Calculated properties

Ru(CO)$_{3}$(PH$_{3}$)⁻ formation through loss of neutral CO in DEA to gaseous Ru(CO)$_{4}$(PH$_{3}$) by PBE0-D3(BJ)//ωB97X-D3(BJ) (remark: not checked against measurements) → thermodynamic energy threshold E$_{thr}$ at 0 K 0.02 eV
nonpolar orthorhombic Pbcn HfO$_{2}$ co-doped with 12.5 cat.% Al and 6.25 cat.% Ti and charge-compensated by vacancies on 3.12% of the oxygen sites, unstressed, disorder represented by a single Hf$_{26}$Al$_{4}$Ti$_{2}$O$_{62}$ quasirandom cell by r2SCAN+rVV10 (remark: not checked against measurements) → calculated E$_{gap}$ (counting any defect levels) 3.6 eV
gas-phase reaction Ga(NMe2)3 → GaH(NMe2)2 + MeN=CH2 by transition-state theory on CCSD(T)//PBE0-D3(BJ) (remark: not checked against measurements) → lg(k∞/s⁻¹) at T = 200 °C -7.8, lg(k∞/s⁻¹) at T = 300 °C -4.1, lg(k∞/s⁻¹) at T = 400 °C -1.4
the gas-phase dissociation AlH(SH)⁻ → AlH⁻ + SH by ωB97M-V//ωB97X-D3(BJ) (remark: not checked against measurements) → energy change on dissociation at 0 K 4.02 eV
amorphous InGaZnO4 of low density (4.75 g/cm³), O atom (bonded to 2 In and 1 Zn; 3.60 Å from the defect) at an O vacancy holding one H (charge +1; as H on metal; the missing O was bonded to 1 In, 1 Ga and 2 Zn; nearest metals Zn at 1.7 Å, Zn at 1.9 Å, Ga at 2.2 Å, In at 2.5 Å and Zn at 3.1 Å) by LAK on r2SCAN geometries (remark: such values missed their lab check; a learned potential made the glass) → ¹⁷O QCC (C_Q) -5.04 MHz
stepped 4H-SiC(000$\bar{1}$) surface with bilayer steps, H-terminated except at the reaction site, reaction CH3* → CH2* + H* (decomposition of an adsorbed fragment; the group's H moves to a surface Si atom that is two bonds from its site) at two neighbouring atoms of a step's edge (Si-CH3 and bare Si), 2.62 nm² supercell by transition-state theory on r2SCAN+rVV10 (remark: this method missed its lab check on barriers) → common logarithm of the reaction rate constant over the barrier (s⁻¹) at T = 1100 °C 8.3, common logarithm of the reaction rate constant over the barrier (s⁻¹) at T = 1350 °C 9.1, common logarithm of the reaction rate constant over the barrier (s⁻¹) at T = 1600 °C 9.6
adsorbate-free wurtzite ZnO(10$\bar{1}$0), ligand transfer O* + Htfac → O-H* + tfac* (tfac = trifluoroacetylacetonate), which hands tfac to a top Zn atom (originally bonded to 3 O), 1.34 nm² supercell by ωB97M-V//r2SCAN+rVV10 (remark: not checked against measurements) → E$_{ads}$ of the reactant prior to reaction (more negative = stronger binding) -1.43 eV, product energy with respect to the separated reactants -2.19 eV, reaction energy (from the separated reactants to the product, in the surface's lowest form found) -2.60 eV
the reaction cyclo[CCCHCHCHCH]* + O* → cyclo[CCCCHCHCH]* + OH* on Rh(211) by optB88-vdW//rev-vdW-DF2 (remark: the same calculation in rev-vdW-DF2 missed its lab check) → activation barrier with respect to the separately adsorbed reactants 1.59 eV
La,Sc-codoped t-HfO$_{2}$ (P42/nmc) with 6.25% La and 6.25% Sc on the cation sublattice and 3.12% of O sites vacant for charge compensation, unstressed, disorder represented by a single Hf$_{28}$La$_{2}$Sc$_{2}$O$_{62}$ quasirandom cell by r2SCAN meta-GGA (remark: not checked against measurements; the tetragonal cell is distorted, and is tetragonal only on average) → average high-frequency dielectric constant ε$_{∞}$ 4.69
appearance of Cl⁺ from gaseous WCl$_{3}$(NH$_{2}$) under electron impact (co-products: WCl$_{2}$(NH$_{2}$) + 2 e⁻) by ωB97M-V//ωB97X-D3(BJ) (remark: not checked against measurements) → thermodynamic energy threshold E$_{thr}$ at 0 K 16.75 eV
clean Au(111), ordered monolayer of the phosphonic acid C18H39O3P (R-PO(OH)2 → RPO3H* + ½ H2, R = octadecyl), coverage 3.92 molecules nm⁻², 2 per surface cell by rev-vdW-DF2 (remark: this kind of calculation missed its lab check; such tilts were far too large; without the herringbone reconstruction) → average chain tilt angle with respect to the surface normal 48 deg
In$_{2}$S$_{3}$ analogue of monolayer α-In$_{2}$Se$_{3}$, in a form with sixfold metals and the middle anion moved towards a lower metal, on the polar form's lattice by r2SCAN meta-GGA (remark: not checked against measurements) → total-energy difference E − E(polar) 19.28 meV per 5-atom cell
bilayer SnS$_{2}$ in antiparallel alignment as it slides from the AbC AcB to the AbC BaC configuration, with +2% biaxial strain applied, stacking notation starts at the bottom, capitals mark anions by DFT-LDA (remark: the same calculation in r2SCAN+rVV10 missed its lab check) → width of a shear domain wall in the Frenkel–Kontorova model 2.86 nm
O substituting for N in a stack of amorphous HfO$_{2}$ sandwiched between TaN(001) electrodes, with 4.8 nm⁻² of excess O, 6-fold Ta-coordinated site in the electrode, 4.4 Å from interface 1, 8.0×10¹³ cm⁻² by DFT (PBEsol) (remark: one site in one model; not checked against measurements) → formation energy with E$_{F}$ at the electrode Fermi level, relative to O$_{2}$ and N$_{2}$ molecules -0.75 eV
amorphous HfO$_{2}$ with 6.7 OH per 100 Å² of surface, reaction [C2F3O2]* + Hf(NMe2)4 → NMe2* + [C2F3O2]Hf(NMe2)3* (Hf(NMe2)4 = tetrakis(dimethylamido)hafnium) at a full inhibitor layer of CF3COOH (bound by CF3COOH + OH* → C2O2F3* + H2O; 4.2 per nm²), less one molecule per cell,, surface cell area 1.19 nm² by r2SCAN+rVV10 (remark: not checked against measurements; from a constrained structure, not a true saddle; one patch of a glass that a learned potential made; the constraint may raise the top) → ΔE$_{TS}$ (vs. separated reactants) -0.53 eV, ΔE‡ (from the adsorbed state) 0.42 eV
amorphous Al$_{2}$O$_{3}$ with 7.2 OH per 100 Å² of surface, reaction [C4H10O3Si]H* + MoO2Cl2 → [C4H10O3Si]MoO2Cl* + HCl at a full inhibitor layer of butyltrihydroxysilane (bound by Si(nBu)(OH)3 + OH* → SiC4H11O3* + H2O; 3.6 per nm²), surface cell area 1.11 nm² by r2SCAN+rVV10 (remark: not checked against measurements; an unconfirmed saddle; one patch of a glass that a learned potential made; the slab has a lower form) → ΔE$_{TS}$ (vs. separated reactants) -0.01 eV, ΔE‡ (from the adsorbed state) 0.83 eV